Calculated properties

Calculations on a single Al adatom on bare rutile TiO2(110) with rev-vdW-DF2 (remark: the same calculation in r2SCAN+rVV10 missed its lab check on metal adatoms; the adatom is metastable, as it's lower once it enters or rearranges the surface; depends on the slab's thickness) yield an adsorption energy relative to the free atom (negative = bound) of -3.774 eV.

With RPBE, we obtain for isolated Au_ad on Co(0001) (biaxial tension, ε = 1.5%) (remark: the same calculation in r2SCAN+rVV10 missed its lab check on metal adatoms) an adsorption energy relative to the free atom (negative = bound) of -2.615 eV.

Calculations on a single Zr adatom on bare wurtzite ZnO(10-10) with HSE06+D3(BJ)//r2SCAN+rVV10 (remark: the same calculation in r2SCAN+rVV10 missed its lab check on metal adatoms; the adatom is metastable, as it's lower once it enters or rearranges the surface; the program warned about an electronic state) yield an adsorption energy relative to the free atom (negative = bound) of -4.964 eV.

With r2SCAN+rVV10, we obtain for a Re monomer on Au(111) (remark: this method missed its lab check on metal adatoms) an adsorption energy relative to the free atom (negative = bound) of -3.056 eV.